Relaxed structures from a DFT study of an O vacancy holding one H in amorphous In-Ga-Mg oxide (In:Ga:Mg = 1:1:1)

They can include metastable forms and reference structures, such as a clean host or a free molecule. Learned potentials proposed many of the starting structures, and made any amorphous part.

A periodic cell (Ga22In22Mg22O88), relaxed in r2SCAN:
154
Lattice="12.3626 0 0 0 12.3626 0 0 0 12.3626" pbc="T T T"
Mg 9.434 2.844 0.078
O 11.644 4.084 0.088
O 4.903 3.389 0.351
Mg 2.755 2.965 0.486
Ga 4.995 5.228 0.671
In 3.19 9.343 0.753
O 6.639 5.991 0.885
Ga 0.104 8.316 0.931
Ga 10.723 5.493 1.027
O 10.801 9.124 1.022
O 5.977 0.735 1.133
O 9.115 4.485 1.116
In 6.791 9.706 1.124
O 0.104 6.497 1.156
O 5.001 8.405 1.218
Mg 10.834 11.155 1.185
Mg 4.285 12.117 1.154
O 8.417 11.176 1.422
O 0.508 11.618 1.406
O 8.302 8.274 1.466
O 3.483 1.477 1.733
Mg 12.218 2.947 1.667
In 8.014 0.962 1.846
O 9.997 1.909 1.855
Ga 5.243 2.321 1.919
O 1.717 3.64 2.002
Mg 1.858 5.55 1.999
O 3.887 5.954 1.998
O 1.554 8.978 2.007
Mg 7.84 6.416 2.332
O 7.082 2.737 2.475
Ga 9.897 8.392 2.532
O 9.921 6.549 2.578
O 3.48 10.915 2.577
Ga 1.579 10.846 2.671
O 11.35 4.473 2.786
Ga 4.823 7.376 2.808
Mg 9.349 3.734 2.917
O 10.619 11.254 3.142
O 6.352 10.212 3.168
Ga 8.707 10.948 3.237
O 0.108 1.908 3.378
In 2.239 2.13 3.352
O 4.718 3.279 3.473
Ga 11.561 6.236 3.582
O 6.482 7.287 3.582
O 11.626 8.183 3.593
In 10.681 0.894 3.761
O 7.931 4.947 3.774
O 1.129 6.238 3.791
O 8.402 0.282 3.852
Mg 1.352 8.235 3.851
O 3.565 8.152 3.899
Ga 4.857 10.986 3.941
Ga 6.531 3.611 4.038
O 9.076 9.315 3.973
O 0.786 10.482 4.258
O 5.351 0.348 4.375
Mg 11.967 3.546 4.465
O 10.018 2.761 4.582
Mg 7.183 9.033 4.633
Mg 11.109 9.862 4.573
O 2.343 0.533 4.758
Mg 3.877 4.433 4.898
O 1.959 3.519 4.963
Ga 7.212 6.115 5.051
O 5.732 5.015 5.249
O 11.432 5.37 5.344
Mg 7.121 0.193 5.366
Ga 0.902 11.944 5.445
O 7.096 2.62 5.547
Ga 3.489 8.722 5.639
O 4.114 10.474 5.594
O 11.517 0.202 5.672
O 1.712 8.214 5.824
O 6.961 10.617 5.829
In 4.1 0.89 5.917
In 1.143 6.002 5.935
O 7.483 7.669 5.949
Ga 8.898 2.458 5.994
O 3.187 5.698 6.315
O 4.252 3.037 6.446
O 10.915 9.289 6.425
O 8.575 0.73 6.648
O 8.095 5.191 6.721
Ga 2.366 3.116 6.757
In 10.191 5.48 7.027
O 1.26 11.017 6.97
In 6.157 3.985 7.084
O 4.455 8.288 7.145
In 0.414 8.997 7.247
O 10.083 3.038 7.319
O 0.975 4.175 7.308
In 5.606 10.299 7.29
O 5.502 0.346 7.464
O 2.571 1.405 7.516
In 10.468 0.336 7.581
O 0.057 6.812 7.625
Ga 4.039 6.565 7.694
In 7.39 7.027 7.872
In 9.698 9.254 8.112
Mg 11.906 3.238 8.242
O 5.685 5.842 8.18
O 9.489 7.091 8.243
Mg 7.237 0.909 8.375
O 12.17 1.306 8.517
O 7.637 9.105 8.451
O 7.076 2.912 8.582
In 1.426 12.18 8.619
O 10.727 10.97 8.692
Mg 0.97 5.493 8.795
In 4.251 1.325 9
O 10.649 4.758 9.037
O 2.796 6.354 9.117
O 9.028 0.931 9.156
O 0.958 9.437 9.174
In 9.137 3.126 9.329
O 5.407 10.252 9.321
O 4.242 3.311 9.634
O 3.202 12.085 9.633
O 0.725 3.695 9.921
In 10.696 6.67 9.998
Ga 7.031 9.839 10.065
O 5.922 1.149 10.346
In 1.883 7.979 10.306
O 10.283 8.739 10.281
Mg 3.517 4.963 10.377
O 0.383 6.394 10.504
In 11.752 10.271 10.484
In 6.069 3.276 10.645
O 7.819 11.382 10.644
O 0.606 12.075 10.614
In 12.345 1.826 10.652
Mg 4.081 10.693 10.662
Ga 9.342 0.261 10.861
O 10.366 2.13 10.895
O 8.008 3.917 10.959
O 5.023 5.76 11.238
O 3.675 8.667 11.173
O 7.166 8.572 11.392
Ga 0.642 4.783 11.471
Ga 6.615 0.094 11.712
Mg 5.435 7.61 11.702
O 10.573 11.57 11.689
O 0.8 9.074 11.787
O 9.787 6.494 11.882
O 2.384 4.784 11.991
Mg 9.219 8.431 12.029
O 8.182 1.19 12.074
Mg 8.107 5.432 12.123
O 5.544 10.931 12.197
O 1.217 1.732 12.333
O 2.963 11.292 12.301
Ga 1.411 12.24 12.285

A periodic cell (Ga22HIn22Mg22O87, charge +1), relaxed in r2SCAN:
154
Lattice="12.3626 0 0 0 12.3626 0 0 0 12.3626" pbc="T T T"
Mg 9.357 2.869 0.029
Mg 2.746 2.939 0.4
O 4.949 3.428 0.426
In 3.1 9.192 0.551
Ga 5.035 5.272 0.698
O 6.651 6.117 0.851
Ga 10.683 5.439 0.993
Ga 0.182 8.242 0.963
O 9.047 4.488 1.134
O 0.081 6.406 1.11
O 10.899 9.076 1.104
O 4.974 8.433 1.21
In 6.79 9.685 1.201
Mg 4.274 12.071 1.233
O 5.962 0.688 1.278
Mg 11.041 11.083 1.263
O 0.646 11.552 1.401
O 8.336 11.174 1.531
Mg 12.226 2.886 1.602
O 8.32 8.243 1.558
O 3.485 1.471 1.7
O 9.968 1.911 1.881
O 1.728 3.582 1.947
Mg 1.921 5.49 1.884
In 8.031 0.915 2.011
Ga 5.24 2.321 1.951
O 3.929 5.964 2.016
O 1.638 8.941 2.061
Mg 7.838 6.335 2.403
O 7.099 2.682 2.537
O 9.952 6.483 2.6
Ga 9.946 8.318 2.574
O 11.396 4.422 2.686
Ga 1.724 10.792 2.684
O 3.592 10.962 2.727
Ga 4.854 7.402 2.841
Mg 9.407 3.724 2.907
O 10.626 11.253 3.146
O 0.118 1.834 3.287
In 2.232 2.081 3.315
O 6.447 10.084 3.32
Ga 8.711 10.873 3.327
O 4.766 3.215 3.536
Ga 11.684 6.187 3.459
O 11.716 8.12 3.589
O 1.247 6.206 3.677
O 6.477 7.15 3.703
In 10.682 0.905 3.792
O 7.938 4.85 3.841
Mg 1.47 8.183 3.862
O 8.495 0.204 4.04
O 3.627 8.164 3.972
O 9.156 9.232 4.019
Ga 6.595 3.472 4.134
Ga 4.958 10.899 4.052
O 0.828 10.505 4.238
Mg 12.079 3.53 4.372
Mg 11.239 9.855 4.435
O 10.14 2.837 4.615
O 5.515 0.185 4.673
Mg 7.302 8.78 4.697
O 2.363 0.535 4.797
O 1.805 3.485 4.91
Mg 3.939 4.382 4.902
O 11.552 5.382 5.225
Ga 7.304 5.908 5.285
Ga 0.909 11.932 5.445
O 5.881 4.724 5.5
Mg 7.319 0.198 5.648
O 7.335 2.434 5.635
O 11.591 0.339 5.675
Ga 3.521 8.623 5.74
In 1.218 5.933 5.822
O 4.365 10.3 5.765
O 1.719 8.224 5.854
In 4.065 0.742 6.022
Ga 9.028 3.191 6.003
O 7.363 10.358 6.014
O 3.242 5.738 6.144
O 7.483 7.458 6.209
O 4.039 2.944 6.306
O 10.887 9.598 6.299
O 8.665 4.946 6.509
Ga 2.19 2.949 6.671
In 10.48 6.03 6.904
O 1.245 10.978 6.965
In 5.94 3.297 7.135
In 0.274 9.007 7.202
O 8.463 0.071 7.338
O 0.954 4.145 7.296
O 4.484 8.087 7.259
In 9.17 10.138 7.348
In 5.849 9.794 7.353
In 10.531 0.53 7.508
O 10.01 2.633 7.51
O 0.102 6.801 7.478
O 5.48 0.961 7.589
O 2.501 1.323 7.557
Ga 3.979 6.361 7.676
O 9.802 7.526 8.121
Mg 11.834 3.26 8.235
O 5.219 5.103 8.293
In 7.734 7.073 8.36
O 7.69 9.248 8.541
O 12.227 1.331 8.55
In 1.371 12.117 8.632
O 7.155 2.797 8.741
H 5.991 5.577 8.687
O 10.537 11.169 8.684
Mg 7.084 0.635 8.762
O 10.631 4.905 8.839
Mg 0.874 5.469 8.765
O 2.712 6.285 9.072
In 4.08 1.317 9.176
In 9.023 3.582 9.23
O 0.776 9.368 9.175
O 5.598 10.617 9.243
O 3.131 11.986 9.672
O 0.564 3.7 9.929
O 4.029 3.19 9.987
In 10.672 6.895 9.961
Ga 7.142 10.049 10.137
In 1.917 7.969 10.193
In 11.558 10.35 10.326
O 7.877 11.785 10.318
Mg 3.452 4.985 10.411
O 0.321 6.413 10.441
O 5.819 1.189 10.496
O 10.097 1.936 10.569
O 10.307 8.814 10.618
Mg 4.205 10.69 10.63
O 0.535 12.002 10.616
In 12.227 1.811 10.65
In 5.99 3.318 10.738
O 7.979 3.894 11.043
O 3.827 8.663 10.971
Ga 9.346 0.255 11.109
O 5.019 5.734 11.238
Ga 0.532 4.819 11.454
O 7.245 8.778 11.464
Mg 5.557 7.612 11.667
O 10.59 11.581 11.831
Ga 6.567 0.218 11.854
O 9.801 6.449 11.862
O 1.156 8.871 11.906
O 2.278 4.831 12.011
Mg 8.101 5.481 12.107
O 5.698 10.96 12.124
O 8.158 1.188 12.229
Mg 9.25 8.406 12.168
Ga 1.462 12.175 12.226
O 1.19 1.674 12.256
O 11.518 3.948 12.347
O 3.044 11.24 12.317

A periodic cell (Ga22HIn22Mg22O87, charge +1), relaxed in HSE06:
154
Lattice="12.3626 0 0 0 12.3626 0 0 0 12.3626" pbc="T T T"
Mg 9.357 2.855 0.044
O 11.532 3.954 0.002
Mg 2.73 2.936 0.415
O 4.95 3.443 0.421
In 3.099 9.183 0.536
Ga 5.031 5.292 0.689
O 6.661 6.092 0.859
Ga 10.683 5.443 0.994
Ga 0.19 8.234 0.982
O 9.063 4.474 1.13
O 0.074 6.407 1.145
O 10.913 9.075 1.109
O 4.966 8.439 1.2
In 6.782 9.686 1.199
Mg 11.069 11.076 1.246
O 5.94 0.709 1.264
Mg 4.256 12.09 1.258
O 0.662 11.547 1.383
O 8.32 8.26 1.548
O 8.298 11.189 1.532
Mg 12.209 2.921 1.628
O 3.479 1.495 1.733
O 9.949 1.906 1.894
Mg 1.916 5.486 1.903
In 8.013 0.919 2.016
Ga 5.234 2.346 1.952
O 1.712 3.582 1.951
O 3.92 5.975 2.003
O 1.648 8.949 2.067
Mg 7.828 6.348 2.406
O 7.087 2.673 2.545
O 9.947 6.49 2.593
Ga 9.947 8.321 2.564
O 11.383 4.431 2.704
Ga 1.722 10.788 2.681
Ga 4.848 7.405 2.833
O 3.58 10.992 2.753
Mg 9.407 3.73 2.912
O 10.629 11.265 3.124
O 0.105 1.844 3.288
In 2.207 2.086 3.326
O 6.423 10.076 3.312
Ga 8.727 10.881 3.303
O 4.78 3.249 3.539
Ga 11.678 6.195 3.462
O 11.715 8.124 3.588
O 1.24 6.204 3.69
O 6.469 7.157 3.693
In 10.676 0.91 3.785
O 7.934 4.855 3.836
Mg 1.474 8.173 3.86
O 8.495 0.199 4.03
O 3.62 8.146 3.973
O 9.156 9.245 3.999
Ga 6.599 3.482 4.136
Ga 4.953 10.893 4.064
O 0.821 10.532 4.235
Mg 12.066 3.537 4.383
Mg 11.241 9.862 4.43
O 10.137 2.831 4.621
O 5.507 0.174 4.699
Mg 7.302 8.781 4.681
O 2.355 0.568 4.835
O 1.801 3.48 4.915
Mg 3.957 4.39 4.919
O 11.552 5.39 5.231
Ga 7.325 5.903 5.293
O 5.898 4.729 5.515
Ga 0.907 11.938 5.456
Mg 7.321 0.189 5.634
O 7.334 2.444 5.637
O 11.582 0.334 5.664
Ga 3.519 8.61 5.736
In 1.213 5.933 5.822
O 4.375 10.271 5.766
O 1.713 8.236 5.853
In 4.075 0.781 6.023
Ga 9.03 3.182 6.011
O 7.354 10.351 6.012
O 3.226 5.731 6.155
O 7.508 7.459 6.192
O 4.047 2.957 6.315
O 10.88 9.599 6.296
O 8.688 4.94 6.495
Ga 2.195 2.955 6.672
In 10.493 6.005 6.923
O 1.215 10.993 6.988
In 5.952 3.308 7.142
O 4.486 8.072 7.247
In 0.263 9.004 7.197
O 8.471 0.072 7.312
O 0.948 4.133 7.298
In 5.85 9.772 7.346
In 9.154 10.167 7.316
In 10.539 0.529 7.493
O 10.008 2.619 7.518
O 0.113 6.79 7.468
O 5.476 0.982 7.598
O 2.519 1.341 7.572
Ga 3.976 6.356 7.681
O 9.822 7.487 8.144
Mg 11.834 3.249 8.242
O 5.23 5.116 8.283
In 7.75 7.087 8.353
O 7.71 9.263 8.528
O 12.225 1.317 8.553
In 1.395 12.139 8.634
Mg 7.098 0.651 8.743
O 7.174 2.8 8.731
H 5.988 5.585 8.692
O 10.515 11.174 8.66
O 10.625 4.882 8.847
Mg 0.879 5.46 8.759
O 2.714 6.28 9.079
In 4.095 1.33 9.181
In 9.03 3.572 9.243
O 0.742 9.323 9.174
O 5.591 10.587 9.228
O 3.133 12.019 9.7
O 0.553 3.672 9.928
O 4.078 3.207 9.965
In 10.681 6.884 9.976
Ga 7.145 10.058 10.122
In 1.913 7.958 10.187
In 11.526 10.354 10.284
O 7.879 11.794 10.301
Mg 3.466 4.982 10.421
O 0.319 6.387 10.437
O 5.828 1.189 10.495
In 12.228 1.79 10.645
O 10.106 1.926 10.593
O 10.333 8.797 10.638
Mg 4.213 10.696 10.627
O 0.532 11.97 10.599
In 6.006 3.295 10.751
O 7.975 3.885 11.044
O 3.815 8.68 10.952
Ga 9.336 0.25 11.123
O 4.997 5.783 11.25
Ga 0.537 4.791 11.44
O 7.241 8.789 11.449
Mg 5.54 7.647 11.637
O 10.584 11.567 11.82
Ga 6.558 0.22 11.858
O 9.796 6.439 11.861
O 1.195 8.802 11.928
O 2.276 4.8 11.998
Mg 8.104 5.465 12.118
O 5.711 10.96 12.117
O 8.152 1.179 12.236
O 1.226 1.65 12.207
Mg 9.24 8.396 12.158
Ga 1.473 12.156 12.2
O 3.055 11.231 12.331

A periodic cell (Ga22HIn22Mg22O87, charge +1), relaxed in r2SCAN:
154
Lattice="12.3626 0 0 0 12.3626 0 0 0 12.3626" pbc="T T T"
O 11.504 3.912 0
O 3.03 11.263 0.014
O 4.879 3.481 0.4
Mg 2.716 2.873 0.486
In 3.045 9.207 0.562
Ga 4.882 5.334 0.669
O 6.586 6.069 0.73
Ga 10.666 5.401 1.024
Ga 0.166 8.186 0.982
O 9.019 4.427 1.117
O 10.882 9.017 1.123
O 5.976 0.782 1.207
O 0.077 6.37 1.215
In 6.789 9.707 1.21
Mg 4.3 12.111 1.242
O 4.933 8.489 1.252
Mg 11.029 11.02 1.266
O 0.612 11.504 1.444
O 8.297 8.249 1.546
O 8.335 11.188 1.526
Mg 12.19 2.844 1.639
O 3.499 1.484 1.749
In 8.062 0.944 1.943
O 10.043 1.873 1.858
Ga 5.264 2.398 1.914
O 1.686 3.59 1.988
Mg 1.856 5.491 2.066
O 1.609 8.898 2.091
O 3.869 5.941 2.151
Mg 7.829 6.295 2.245
O 7.152 2.686 2.564
O 9.903 6.473 2.613
Ga 9.91 8.309 2.598
O 11.351 4.416 2.725
Ga 1.703 10.753 2.712
O 3.557 10.973 2.697
Ga 4.739 7.45 2.84
Mg 9.34 3.665 2.886
O 10.651 11.229 3.155
In 2.239 2.081 3.348
O 6.391 10.093 3.306
Ga 8.749 10.917 3.304
O 0.125 1.864 3.384
Ga 11.607 6.184 3.533
O 4.801 3.196 3.557
O 6.426 7.197 3.603
O 11.643 8.112 3.67
In 10.697 0.886 3.8
O 7.921 4.837 3.841
O 1.182 6.217 3.802
Mg 1.384 8.213 3.931
O 8.513 0.235 4.014
O 3.58 8.237 4.014
O 9.12 9.276 4.021
Ga 4.914 10.945 3.998
Ga 6.597 3.389 4.197
O 0.848 10.425 4.289
Mg 12.027 3.547 4.41
O 5.543 0.232 4.538
Mg 11.184 9.853 4.53
O 10.092 2.815 4.611
Mg 7.273 8.87 4.665
O 2.386 0.506 4.788
O 1.977 3.495 4.937
Mg 3.943 4.389 4.891
Ga 7.089 6.036 4.957
O 11.501 5.361 5.303
O 5.851 4.801 5.459
Ga 0.968 11.889 5.464
Mg 7.299 0.249 5.603
O 11.585 0.155 5.642
O 7.281 2.412 5.685
O 4.209 10.485 5.713
Ga 3.465 8.756 5.762
In 4.153 0.794 5.935
In 1.231 5.958 5.918
O 1.699 8.213 5.934
Ga 9.001 3.062 6.038
O 7.734 7.385 5.957
O 7.258 10.385 6.019
O 3.295 5.735 6.223
O 4.242 2.947 6.384
O 10.776 9.45 6.402
Ga 2.368 3.009 6.711
O 8.636 4.661 6.936
In 10.399 5.949 6.986
O 1.253 10.95 7.011
O 4.527 8.283 7.207
O 8.545 0.037 7.264
In 5.958 3.81 7.342
O 1.054 4.144 7.291
In 0.245 8.999 7.274
O 10.169 2.488 7.438
In 9.063 10.22 7.352
In 5.639 10.305 7.352
O 5.527 0.333 7.53
In 10.652 0.413 7.525
O 2.629 1.321 7.506
O 12.343 6.827 7.535
Ga 4.076 6.533 7.678
In 7.384 7.16 7.972
O 5.771 5.861 8.145
Mg 11.981 3.13 8.181
O 0.01 1.202 8.486
O 9.339 6.947 8.467
O 7.585 9.189 8.484
O 7.218 2.72 8.61
Mg 7.196 0.655 8.663
O 10.5 11.094 8.748
In 1.535 12.082 8.667
O 10.92 4.8 8.789
Mg 0.816 5.429 8.777
In 4.255 1.397 9.009
In 9.151 3.606 8.967
O 2.756 6.272 9.01
O 0.878 9.31 9.209
O 4.486 3.465 9.269
O 5.509 10.53 9.364
O 3.201 12.25 9.829
O 0.619 3.513 9.887
In 10.696 6.706 10.064
Ga 7.096 10 10.118
O 7.857 11.743 10.233
Mg 3.539 4.926 10.347
In 2.007 7.876 10.259
In 11.627 10.225 10.343
O 5.863 1.284 10.468
O 10.23 1.711 10.515
O 0.382 6.286 10.511
In 12.296 1.656 10.611
In 6.292 3.332 10.594
O 10.376 8.668 10.568
O 0.588 11.899 10.636
H 6.296 5.092 10.745
Mg 4.163 10.799 10.719
O 8.452 3.808 10.868
Ga 9.39 0.123 11.045
O 3.784 8.836 10.983
Ga 0.571 4.611 11.408
O 7.226 8.753 11.448
O 4.349 6.201 11.514
Mg 5.462 7.727 11.745
Ga 6.591 0.25 11.81
O 2.313 4.485 11.83
O 10.546 11.369 11.814
O 9.759 6.407 11.928
O 1.113 8.819 11.914
Mg 8.066 5.326 12.02
Mg 9.256 8.376 12.141
O 8.226 1.136 12.16
O 5.71 11.01 12.158
O 1.12 1.62 12.344
Mg 9.558 2.837 12.262
Ga 1.437 12.148 12.288

A periodic cell (Ga22HIn22Mg22O87, charge +1), relaxed in HSE06:
154
Lattice="12.3626 0 0 0 12.3626 0 0 0 12.3626" pbc="T T T"
O 11.547 3.918 0.019
O 3.058 11.235 0.006
Mg 2.745 2.891 0.502
O 4.837 3.486 0.453
In 3.057 9.19 0.561
Ga 4.917 5.333 0.671
O 6.629 6.029 0.753
Ga 10.671 5.381 1.038
Ga 0.188 8.163 1.018
O 9.06 4.361 1.094
O 10.901 8.981 1.11
O 5.946 0.793 1.183
In 6.785 9.709 1.203
Mg 11.078 10.974 1.236
O 0.085 6.359 1.275
O 4.946 8.488 1.252
Mg 4.279 12.127 1.252
O 0.634 11.496 1.405
O 8.303 8.264 1.538
O 8.283 11.201 1.526
Mg 12.196 2.882 1.665
O 3.498 1.491 1.802
In 8.047 0.949 1.94
O 10.031 1.837 1.881
Ga 5.253 2.406 1.94
O 1.69 3.593 1.99
Mg 1.896 5.488 2.073
O 3.898 5.965 2.14
O 1.628 8.912 2.102
Mg 7.818 6.314 2.275
O 7.124 2.661 2.574
O 9.901 6.458 2.617
Ga 9.914 8.289 2.579
O 11.35 4.408 2.736
Ga 1.699 10.758 2.704
O 3.546 11.002 2.714
Mg 9.349 3.644 2.884
Ga 4.776 7.452 2.858
O 10.669 11.211 3.117
O 6.363 10.062 3.314
Ga 8.778 10.905 3.265
O 0.131 1.856 3.369
In 2.227 2.091 3.359
Ga 11.642 6.181 3.502
O 4.811 3.218 3.59
O 11.66 8.108 3.642
O 6.448 7.18 3.664
In 10.706 0.873 3.774
O 7.905 4.824 3.816
O 1.216 6.221 3.8
Mg 1.408 8.202 3.926
O 8.531 0.203 3.992
O 3.601 8.239 4.018
O 9.124 9.271 4
Ga 4.911 10.946 3.999
Ga 6.604 3.385 4.214
O 0.841 10.461 4.284
Mg 12.028 3.542 4.414
Mg 11.188 9.835 4.509
O 5.536 0.223 4.57
O 10.13 2.783 4.612
Mg 7.282 8.859 4.678
O 2.371 0.553 4.841
O 1.948 3.5 4.942
Mg 3.948 4.4 4.911
Ga 7.169 5.995 5.022
O 11.537 5.38 5.281
O 5.878 4.798 5.514
Ga 0.952 11.909 5.472
O 11.57 0.178 5.647
Mg 7.32 0.278 5.556
O 7.33 2.372 5.631
O 4.188 10.502 5.711
Ga 3.461 8.77 5.753
In 4.152 0.824 5.943
In 1.223 5.95 5.905
O 1.696 8.222 5.931
Ga 9.02 3.027 6.019
O 7.784 7.38 6.013
O 7.242 10.362 6.057
O 3.277 5.742 6.244
O 4.192 2.958 6.381
O 10.756 9.419 6.381
Ga 2.318 2.999 6.713
O 8.722 4.732 6.693
In 10.409 5.989 6.952
O 1.234 10.972 7.022
O 8.545 0.068 7.226
O 4.504 8.314 7.205
In 0.24 9.033 7.249
O 1.029 4.152 7.294
In 9.069 10.277 7.311
In 5.597 10.386 7.329
In 5.777 3.89 7.416
In 10.633 0.487 7.525
O 2.626 1.337 7.54
O 10.088 2.55 7.52
O 12.277 6.882 7.496
O 5.506 0.352 7.557
Ga 4.018 6.59 7.694
In 7.314 7.225 8.012
Mg 11.931 3.153 8.216
O 5.699 5.926 8.187
O 12.36 1.228 8.491
O 7.193 2.871 8.538
O 7.774 9.162 8.54
Mg 7.233 0.749 8.626
O 11.005 4.86 8.725
O 9.007 6.361 8.749
O 10.527 11.116 8.667
In 1.515 12.102 8.671
In 9.021 4.016 8.827
Mg 0.756 5.444 8.768
In 4.238 1.386 9.036
O 2.713 6.297 9.023
O 0.821 9.283 9.205
O 4.463 3.458 9.269
O 5.542 10.423 9.336
O 3.214 12.195 9.797
O 0.612 3.523 9.897
In 10.662 6.648 10.098
Ga 7.161 10.014 10.102
O 7.879 11.767 10.197
In 1.97 7.886 10.257
In 11.556 10.211 10.274
O 5.911 1.304 10.416
Mg 3.543 4.945 10.356
O 0.356 6.284 10.518
O 10.323 8.615 10.456
In 12.345 1.664 10.621
In 6.352 3.325 10.557
O 0.559 11.863 10.624
O 10.327 1.61 10.715
Mg 4.197 10.757 10.698
O 8.514 3.817 10.801
H 6.262 5.034 10.834
O 3.768 8.815 10.979
Ga 9.385 0.087 11.115
Ga 0.593 4.616 11.41
O 7.23 8.773 11.448
O 4.425 6.186 11.496
Mg 5.456 7.758 11.719
Ga 6.573 0.264 11.802
O 2.329 4.512 11.841
O 10.451 11.192 11.804
Mg 8.101 5.291 12.039
O 9.78 6.407 11.975
O 1.151 8.755 11.951
Mg 9.261 8.383 12.117
O 5.727 11.014 12.124
O 8.201 1.129 12.167
Mg 9.597 2.819 12.213
Ga 1.471 12.116 12.243
O 1.251 1.59 12.27

A periodic cell (Ga22HIn22Mg22O87, charge +1), relaxed in r2SCAN:
154
Lattice="12.3626 0 0 0 12.3626 0 0 0 12.3626" pbc="T T T"
O 11.543 3.946 0.029
Mg 2.719 2.918 0.436
O 4.887 3.368 0.404
In 3.121 9.136 0.57
Ga 5.042 5.197 0.699
O 6.648 6.08 0.822
Ga 10.674 5.427 0.989
Ga 0.217 8.221 1.033
O 9.042 4.466 1.134
O 10.934 9.065 1.093
O 5.875 0.557 1.231
O 0.083 6.389 1.19
O 5.036 8.451 1.212
Mg 11.118 11.084 1.242
O 0.728 11.55 1.305
In 6.8 9.734 1.357
Mg 4.135 12.121 1.374
O 8.324 8.291 1.475
O 8.316 11.187 1.647
Mg 12.15 2.923 1.693
O 3.427 1.485 1.766
O 9.95 1.916 1.943
Ga 5.188 2.275 1.945
O 1.671 3.572 1.945
Mg 1.931 5.472 1.879
In 8.013 0.906 2.032
O 3.943 5.984 1.976
O 1.672 8.957 2.094
Mg 7.869 6.29 2.348
O 6.985 2.612 2.534
O 9.935 6.505 2.582
Ga 9.947 8.332 2.561
O 11.359 4.433 2.735
Ga 1.696 10.809 2.686
Ga 4.895 7.387 2.839
O 3.558 10.955 2.792
Mg 9.408 3.725 2.937
O 10.685 11.266 3.143
O 0.099 1.868 3.361
In 2.21 2.133 3.376
Ga 11.729 6.207 3.41
O 6.391 10.052 3.408
Ga 8.813 10.917 3.408
O 4.675 3.206 3.522
O 11.762 8.135 3.508
O 6.552 7.165 3.645
O 1.296 6.197 3.679
O 7.899 4.812 3.792
In 10.671 0.93 3.861
Mg 1.548 8.152 3.858
O 3.684 8.123 3.99
O 9.166 9.225 4.01
O 8.518 0.237 4.088
Ga 6.516 3.456 4.136
Ga 4.932 10.931 4.094
O 0.833 10.564 4.253
Mg 11.305 9.841 4.431
Mg 12.041 3.567 4.458
O 5.519 0.223 4.647
O 10.108 2.862 4.687
Mg 7.314 8.804 4.731
O 2.363 0.587 4.849
O 1.808 3.542 4.946
Mg 3.861 4.402 4.897
O 11.572 5.457 5.197
Ga 7.241 5.934 5.168
O 5.791 4.803 5.371
Ga 0.906 11.974 5.484
Mg 7.295 0.305 5.677
O 11.563 0.319 5.723
O 7.224 2.523 5.661
In 1.238 5.955 5.845
O 1.748 8.248 5.824
Ga 3.55 8.635 5.754
O 4.372 10.321 5.775
In 4.092 0.802 6.034
Ga 8.95 3.167 6.062
O 7.49 10.303 6.112
O 3.241 5.741 6.214
O 7.392 7.43 6.193
O 4.03 2.98 6.343
O 10.948 9.423 6.252
O 8.637 4.989 6.5
Ga 2.173 2.984 6.725
In 10.498 6.132 6.824
O 1.271 11.003 6.996
In 5.814 3.649 7.207
In 0.351 9.026 7.207
O 8.392 0.355 7.291
O 0.866 4.126 7.291
O 4.435 8.174 7.311
In 9.222 9.693 7.426
In 5.856 9.842 7.357
In 10.409 0.518 7.538
O 0.124 6.843 7.481
O 5.427 0.77 7.615
O 2.475 1.355 7.596
O 9.902 2.732 7.615
Ga 4.062 6.401 7.718
O 9.686 7.578 8.019
O 5.61 5.553 8.157
In 7.56 6.809 8.237
Mg 11.724 3.262 8.275
O 12.131 1.303 8.56
O 7.514 9.08 8.635
O 10.457 11.038 8.562
In 1.333 12.175 8.646
Mg 7.108 0.801 8.705
O 7.037 2.904 8.689
O 10.709 5.034 8.749
Mg 0.826 5.456 8.753
In 8.755 4.114 8.988
O 2.716 6.26 9.073
In 4.094 1.31 9.162
O 0.771 9.342 9.211
O 5.481 10.652 9.211
O 4.166 3.33 9.612
O 0.531 3.684 9.927
In 10.643 6.865 9.902
O 3.01 12.103 9.862
Ga 7.011 10.17 10.149
In 1.905 7.913 10.201
In 11.476 10.32 10.249
O 7.89 11.855 10.188
Mg 3.431 4.952 10.388
O 5.772 1.248 10.534
O 0.303 6.395 10.457
H 7.659 7.965 10.465
O 10.231 8.762 10.511
In 5.998 3.398 10.649
Mg 4.128 10.648 10.577
O 0.442 11.926 10.622
In 12.251 1.79 10.67
O 10.204 1.793 10.793
O 8.011 3.86 11.011
O 3.84 8.617 10.984
Ga 9.333 0.197 11.148
O 5.018 5.653 11.236
O 7.272 8.481 11.197
Ga 0.529 4.792 11.445
Mg 5.491 7.53 11.71
Ga 6.544 0.223 11.827
O 10.416 11.32 11.836
O 9.827 6.444 11.871
O 6.083 10.748 11.885
O 2.281 4.789 11.997
O 1.215 8.778 11.959
O 1.399 1.601 12.086
Mg 8.123 5.448 12.081
Ga 1.588 12.111 12.082
Mg 9.408 8.421 12.196
O 8.129 1.132 12.271
Mg 9.348 2.84 12.333
O 3.187 11.175 12.335
